DFT results

Within r2SCAN + T-matrix and Boltzmann transport, H on C's site in 3C-SiC (F-43m) (charge +3, no free-carrier scattering, 1e20 defects/cm³) (remark: this method missed its lab check on dopants that give free carriers; the defect's scattering is probably a little low; rough, as an atom is too loosely held to be harmonic) is found to have a k_L (T = 200 K) of 234 W/(m K), a k_L (T = 400 K) of 148 W/(m K) and a k_L (T = 600 K) of 110 W/(m K).